Within DFT-PBEsol, HfO2:N in the monoclinic P21/c phase, N on 3.12% of the anion sublattice, compensating V_O on 1.56% of sites (clamped to the polar phase's (001) plane at 0% biaxial strain, in its own lowest orientation, Hf32O61N2 cell) (remark: not checked against measurements) is found to have an energy relative to the polar Pca21 film of -59.6 meV per formula unit. In impurity at the coincidence interface of (111)-oriented Cu and (0001)-oriented Ti (most stable site, one solute atom per 0.66 nm², matched at 4:3 surface cells, rotated by 30°, Ti strained by -0.6% and -0.6%) was studied in DFT-r2SCAN (remark: an idealized interface, with no sites tried inside the Ti), where its shortest In-Cu distance from the solute equals 2.53 Å, its shortest In-Ti distance from the solute equals 2.72 Å, its Hirshfeld magnetic moment of the In solute equals 0.00 μB and its Voronoi volume of the In solute equals 14.0 Å³. Within DFT-HSE06, Nb on Al's site in ScAl7N8 (Cm) (an ordered alloy, on the 2a site with 4 N neighbours at a mean 1.91 Å, with the pure elements as reservoirs) (remark: a hybrid suits this metal reservoir poorly; not checked against measurements) is found to have a formation energy with Fermi level at valence band top (charge -2) of 13.41 eV. Within DFT-r2SCAN, lead substituting for magnesium in periclase (MgO) (net spin 1 μB at charge +1 and 0 μB at charge 0) (remark: this method missed its lab check) is found to have a transition level above valence band (+1/0) of 2.36 eV and a transition level below conduction band (+1/0) of 3.33 eV. One triplet O2 molecule in SnO2 in the amorphous state (at one cell's bottleneck, in a ring of 5 Sn and 5 O atoms, centred 1.64 Å from the nearest atom of the undisturbed glass, closest contact O to O 2.04 Å) was studied in rev-vdW-DF2 on r2SCAN+rVV10 geometries (remark: not checked against measurements; a learned potential made the glass; the search can miss sites where the gas takes an electron or reacts; the gas is partly an ion, which semilocal DFT favours; some of the gas's spin passes to the glass; a lower path may be missing), where its barrier to permeation (highest point of the easiest path through the glass, relative to the free gas) equals 3.69 eV and its barrier to diffusion (highest point of the easiest path through the glass, relative to the lowest site) equals 2.31 eV. the tetragonal polymorph of ZrO2 (P42/nmc) with 6.25% of its cation sites taken by Zn and 6.25% by Mo (stress-free, one quasi-random Zr28Zn2Mo2O64 cell) was studied in DFT (LDA) (remark: not checked against measurements; the tetragonal cell is distorted, and is tetragonal only on average), where its calculated band gap (counting any defect levels) equals 1.99 eV. Yttrium substituting for hafnium in HfO2 (Pca2_1, orthorhombic) (charge +1, spin 1, about C1 symmetry, nucleus: O with 2 Hf at 2.11 to 2.14 Å, 1 O at 2.32 Å and 1 Y at 2.37 Å, 4.39 Å from the atom with the most spin) was studied in DFT-HSE06 (remark: a lower, rearranged state exists; the defect's images may have set the spin's place; the electron may be partly the host's own), where its isotropic ¹⁷O hyperfine coupling a equals -26.9 MHz, its axial ¹⁷O hyperfine coupling b (A∥ = a + 2b) equals -45.6 MHz, its quadrupole coupling eQVzz/h of ¹⁷O equals -9.68 MHz, its field-gradient asymmetry η equals 0.13, its net spin on the atom (in its Voronoi cell) equals 0.580 electrons and its net s spin on the atom (in its PAW sphere) equals 0.011 electrons. One Ar atom in amorphous SiCN:H with a hydrogen content of 21 at.% (simulation cell Si46N32C26H28) (at one cell's bottleneck, in a ring of 10 Si, 6 C and 4 N atoms, centred 1.69 Å from the nearest atom of the undisturbed glass, closest contact Ar to H 2.24 Å, at the transition state) was studied in r2SCAN+rVV10 (remark: the glass is a bond-switching model), where its Bader charge of Ar equals -0.02 e, its largest displacement of an atom of the glass equals 0.75 Å and its strain energy of the glass equals 0.48 eV.